First-principles data

compound, system, theory, remark, log10 of the forward rate constant in s⁻¹ at 200 °C, log10 of the forward rate constant in s⁻¹ at 300 °C, log10 of the forward rate constant in s⁻¹ at 400 °C
reaction RuO(PhEt)* → RuO* + PhEt* on Ru(10-11), PhEt: ethylbenzene, harmonic transition-state theory on optB88-vdW//rev-vdW-DF2, "the same calculation in rev-vdW-DF2 missed its lab check on barriers; an adsorbate's ring lies on the surface, and has nearly left its metal", 11.1, 11.4, 11.6